r2SCAN meta-GGA predicts that ZrCuGe₂(001) surface [P4/nmm] (top layer a half layer of Ge, then Zr) has a vacuum work function of 4.9 eV. r2SCAN meta-GGA gives Ta₃W(100) surface [P4/mmm] (top layer TaW, then 2 Ta) a vacuum work function of 4.8 eV. r2SCAN meta-GGA predicts that BaCuN(100) surface [C2/c] (top layer Ba, then N) has a vacuum work function of 1.8 eV. r2SCAN meta-GGA gives PtB(011̄2) surface [R3̄m] (top layer B, then Pt) a vacuum work function of 5.2 eV. r2SCAN+rVV10 gives Bi₂SbTe₃(0001) surface [P3̄m1] (top layer Te, then Bi, Te, Bi, Te and Sb) a vacuum work function of 4.5 eV. r2SCAN meta-GGA predicts that LiErGe(101̄0) surface [P6̄2m] (top layer Ge, then Er) has a vacuum work function of 4.2 eV. r2SCAN meta-GGA predicts that Heusler Rh₂CuSn(100) surface (top layer a half layer of Rh, then CuSn) has a vacuum work function of 4.1 eV. r2SCAN meta-GGA gives Ag₆CoF₁₂(0001) surface [R3̄] (top layer 3 F, then 3 F and 3 Ag) a vacuum work function of 6.6 eV. r2SCAN meta-GGA gives Nb₆O(110) surface [C2/m] (top layer Nb, then O) a vacuum work function of 3.6 eV. r2SCAN+rVV10 predicts that Y₃SiTe₂(011) surface [Immm] (top layer a half layer of Y, then Te) has a vacuum work function of 2.6 eV. r2SCAN meta-GGA gives Co₂VGa(111) surface [Fm3̄m] (top layer Co, then Ga) a vacuum work function of 3.8 eV. r2SCAN meta-GGA predicts that CaCu₂Al₅(100) surface [Immm] (top layer CaCu₂Al₅, then CaCu₂Al₅) has a vacuum work function of 4.3 eV.